DFT results

- wurtzite Al0.67Sc0.33N with Zn on 2.08% of the cation sites and O on 2.08% of the anion sites, stress-free, one quasi-random Al31Sc16ZnN47O cell, single domain: LDA (remark: not checked against measurements) piezoelectric stress coefficient e33 3.18 C/m², piezoelectric stress coefficient e31 -0.85 C/m², piezoelectric stress coefficient e15 -0.27 C/m², effective piezoelectric stress coefficient e31,f of a clamped film -3.43 C/m²
- wz-GaN with a cation-site In concentration of 16.7%, stress-free, one quasi-random Ga40In8N48 cell, single domain: r2SCAN (remark: not checked against measurements) piezoelectric stress coefficient e33 0.83 C/m², piezoelectric stress coefficient e31 -0.45 C/m², piezoelectric stress coefficient e15 -0.31 C/m², effective piezoelectric stress coefficient e31,f of a clamped film -0.67 C/m²
- polar orthorhombic (Pca21) Hf0.25Zr0.75O2 with Sr on 3.12% of the cation sites and compensating vacancies on 1.56% of the O sites, stress-free, one quasi-random Zr24Hf7SrO63 cell, single domain, axis 1 the long one and 3 along the polarization as counted from fluorite: LDA (remark: not checked against measurements) piezoelectric stress coefficient e33 -1.69 C/m², piezoelectric stress coefficient e31 -1.04 C/m², piezoelectric stress coefficient e32 -1.71 C/m², piezoelectric stress coefficient e15 -0.15 C/m², piezoelectric stress coefficient e24 0.69 C/m²
- polar orthorhombic (Pca21) Hf0.5Zr0.5O2 with Gd on 6.25% of the cation sites and compensating vacancies on 1.56% of the O sites, (111) film at +1% biaxial strain, one quasi-random Hf15Zr15Gd2O63 cell, single domain, axis 1 the long one and 3 along the polarization as counted from fluorite: LDA (remark: not checked against measurements) piezoelectric stress coefficient e33 -1.39 C/m², piezoelectric stress coefficient e31 -1.12 C/m², piezoelectric stress coefficient e32 -1.50 C/m², piezoelectric stress coefficient e15 -0.13 C/m², piezoelectric stress coefficient e24 0.75 C/m²
- wurtzite ZnO with Cd on 25% of the cation sites, (0001) film at +3% biaxial strain, one quasi-random Zn36Cd12O48 cell, single domain: r2SCAN+rVV10 (remark: not checked against measurements) piezoelectric stress coefficient e33 2.03 C/m², piezoelectric stress coefficient e31 -0.48 C/m², piezoelectric stress coefficient e15 -0.41 C/m², effective piezoelectric stress coefficient e31,f of a clamped film -2.14 C/m²
- polar orthorhombic (Pca21) Hf0.5Zr0.5O2 with Al on 12.5% of the cation sites and compensating vacancies on 3.12% of the O sites, (001) film at 0% biaxial strain, one quasi-random Hf14Zr14Al4O62 cell, single domain, axis 1 the long one and 3 along the polarization as counted from fluorite: PBEsol (remark: not checked against measurements; the polar phase is strongly distorted; a more distorted form of the stress-free polar phase is lower; linear only in small strains) piezoelectric stress coefficient e33 -7.35 C/m², piezoelectric stress coefficient e31 -0.67 C/m², piezoelectric stress coefficient e32 -5.28 C/m², piezoelectric stress coefficient e15 0.23 C/m², piezoelectric stress coefficient e24 0.77 C/m²
- polar orthorhombic (Pca21) ZrO2 with La on 12.5% of the cation sites and compensating vacancies on 3.12% of the O sites, (001) film at +2% biaxial strain, one quasi-random Zr28La4O62 cell, single domain, axis 1 the long one and 3 along the polarization as counted from fluorite: LDA (remark: not checked against measurements; the polar phase is strongly distorted) piezoelectric stress coefficient e33 -0.56 C/m², piezoelectric stress coefficient e31 -0.70 C/m², piezoelectric stress coefficient e32 -1.06 C/m², piezoelectric stress coefficient e15 0.04 C/m², piezoelectric stress coefficient e24 0.86 C/m²
- Ce-substituted Pca2₁ HfO2, 6.25% of cation sites, (001) film at +2% biaxial strain, one quasi-random Hf30Ce2O64 cell, single domain, axis 1 the long one and 3 along the polarization as counted from fluorite: LDA (remark: not checked against measurements) piezoelectric stress coefficient e33 -2.11 C/m², piezoelectric stress coefficient e31 -2.19 C/m², piezoelectric stress coefficient e32 -1.61 C/m², piezoelectric stress coefficient e15 -0.39 C/m², piezoelectric stress coefficient e24 0.55 C/m²
- Zn0.67Mg0.33O (wurtzite), Ti content 2.08% of cation sites, compensating cation vacancies 2.08% of cation sites, stress-free, one quasi-random Zn30Mg16TiO48 cell, single domain: r2SCAN (remark: not checked against measurements) piezoelectric stress coefficient e33 1.40 C/m², piezoelectric stress coefficient e31 -0.57 C/m², piezoelectric stress coefficient e15 -0.42 C/m², effective piezoelectric stress coefficient e31,f of a clamped film -1.37 C/m²
- wurtzite AlN doped with In (25% of all cation sites), with the dopants filling adjacent c-planes in sequence, stress-free, Al36In12N48 cell, single domain: HSE06 (remark: not checked against measurements) piezoelectric stress coefficient e33 1.20 C/m², piezoelectric stress coefficient e31 -0.51 C/m², piezoelectric stress coefficient e15 -0.41 C/m², effective piezoelectric stress coefficient e31,f of a clamped film -0.85 C/m²
- polar orthorhombic (Pca21) Hf0.5Zr0.5O2 with Ce on 6.25% of the cation sites, (111) film at +3% biaxial strain, one quasi-random Hf15Zr15Ce2O64 cell, single domain, axis 1 the long one and 3 along the polarization as counted from fluorite: PBEsol (remark: not checked against measurements) piezoelectric stress coefficient e33 -1.87 C/m², piezoelectric stress coefficient e31 -3.41 C/m², piezoelectric stress coefficient e32 -2.38 C/m², piezoelectric stress coefficient e15 -0.50 C/m², piezoelectric stress coefficient e24 0.80 C/m²
- polar orthorhombic (Pca21) Hf0.5Zr0.5O2 with Gd on 3.12% of the cation sites, Sc on 3.12% of the cation sites and compensating vacancies on 1.56% of the O sites, stress-free, one quasi-random Hf15Zr15GdScO63 cell, single domain, axis 1 the long one and 3 along the polarization as counted from fluorite: HSE06 (remark: not checked against measurements) piezoelectric stress coefficient e33 -1.22 C/m², piezoelectric stress coefficient e31 -1.59 C/m², piezoelectric stress coefficient e32 -1.56 C/m², piezoelectric stress coefficient e15 -0.23 C/m², piezoelectric stress coefficient e24 0.55 C/m²